Within MACE-MPA-0 (machine-learned potential), CoCaLiH<sub>6</sub> [F-43m] (-1% biaxial strain parallel to (110)) is found to have an E(ε) − E(0) of 0.531 meV/atom and an average in-plane stress (σ<sub>xx</sub> + σ<sub>yy</sub>)/2 (tensile > 0) of -0.989 GPa.
CaTl2I4 [C2/m] (at 1 GPa) was studied in Hartree-Fock, where its computed lowest direct band-gap energy E<sub>dir</sub> equals 9.045 eV.